DFT results

Calculations on CsZnInCl6 (P312, #149) with PBEsol+D3 (remark: without LO-TO splitting) yield a top zone-centre optical mode of 279 cm-1.

With PBEsol, we obtain for Mn2CSb (P6_3/mmc, #194) (remark: without LO-TO splitting) a top zone-centre optical mode of 590 cm-1.